DFT results

* BaPdZnSb2 (Cmme): GGA-PBEsol density of states N(E) averaged over approximately EF ± 0.4 eV 0.295 states/eV per atom
* Ru2Ni (Cmcm), (001) surface, 4.2 Å film: PET-OMat-S (machine-learned potential) surface energy 2.3 J m⁻²
* Sr2MgIn3Al4 (P-4m2), Sn substituting for Al (site 1 of 3), 1 in 16: TM (remark: doubtful: it includes the strain energy of another functional's geometry) ΔE_sub -0.1 eV
* YNi11Si (C2/m): r²SCAN density of states N(E) averaged over approximately EF ± 0.4 eV 0.996 states/eV per atom, spin polarization near EF -57.56 %, largest atomic spin magnetic moment 0.660 μB
* SrZnOTe (P6_3mc), neutral vacancy on the Sr sublattice, 32 atoms per supercell: r²SCAN (remark: doubtful) cell spin magnetic moment 0.222 μB, largest atomic spin magnetic moment 0.056 μB
* Zr2Ir3PtSi4 (P-4m2): GGA-PBEsol density of states N(E) averaged over approximately EF ± 0.4 eV 0.383 states/eV per atom
* Y2Rh3GaGe4 (P-4m2), neutral Ga antisite on the Rh site (5-fold site), 30 atoms per supercell: r²SCAN density of states N(E) averaged over approximately EF ± 0.4 eV 0.370 states/eV per atom
* Au3Ag2In2 (P-1), (001) slab, 19.8 Å thick film: MS-B86bl (remark: doubtful) density of states N(E) averaged over approximately EF ± 0.2 eV 0.340 states/eV per atom
* Zr2Ti2Te3Se4S (Pm): DFT-LDA density of states N(E) averaged over approximately EF ± 0.4 eV 0.383 states/eV per atom
* CuAg3Zn2Sn2S8 (P1): r²SCAN energy of mixing ΔE_mix (reference states: Cu2ZnSnS4 and Ag2ZnSnS4, both in space group Pmc21) 6.015 meV per atom
* Nb4V2C3, (10-10) film, about 9 Å thick ({11-20} on the underlying hexagonal axes), with W for the outermost Nb: HSE theoretical bandgap 0.0 eV
* Mg3RhIn3 (P6_3/mmc): r²SCAN density of states N(E) averaged over approximately EF ± 0.4 eV 0.355 states/eV per atom
* Co20Al3B6 (Fm-3m): PBEsol+DMFT highest long-lived on-site d-electron moment in the paramagnetic (PM) phase 0.556 μB, largest equal-time local magnetic moment of any d shell 1.516 μB
* Mg2MnAu9 (P4/mmm): GGA-PBEsol a 4.061 Å, c lattice constant 12.20 Å
* In4GaAs3Sb2 (Cm): PET-OMAD-S+D3(BJ) (machine-learned potential) (remark: without LO-TO splitting) highest phonon wavenumber at q = 0 (without LO–TO splitting) 247 cm⁻¹
* NiNb2S6 (C2/m), sheet, 1 layer: rVV10 electron work function 5.8 eV
* Cu8O7 (I-4m2), neutral Cu vacancy (3-fold site), 30-atom cell: HSE (remark: doubtful) cell spin magnetic moment 4.999 μB, largest atomic spin magnetic moment 0.699 μB
* FeCo2B, slab cut parallel to the (010) plane, ~10 Å thick, outermost Co replaced by Mn: PBEsol+DMFT theoretical bandgap 0.0 eV
* BaCaPt2Ga2 (C2/m): GGA-PBEsol a 7.654 Å, b-axis lattice constant 4.419 Å, c lattice constant 8.093 Å, calculated density 8.579 g cm⁻³, avg. NN distance rNN 2.787 Å, Ca–neighbour distance averaged over the 12 closest atoms 3.043 Å
* Nb12PtSn3 (Pmmm), neutral Nb vacancy (site 5 of 5), 32-atom cell, from the pure elements: GGA-PBEsol defect formation energy 2.3 eV
* Cs2RbInI4 (P2/m), S incorporated on the I sublattice (next to 3 Cs, 1 In and 2 Rb), substituted fraction x = 1/16: HSE ΔE_sub 1.7 eV
* HfTiAg10 (I4/mmm): r²SCAN incompressibility 108 GPa
* Ti2CrRh (P4/mmm), neutral vacancy on the Cr sublattice, 32 atoms per supercell: r2SCAN+rVV10 density of states N(E) averaged over approximately EF ± 0.4 eV 0.866 states/eV per atom
* Pb5S2SeTe2 (Imm2): DFT-LDA theoretical bandgap 0.3 eV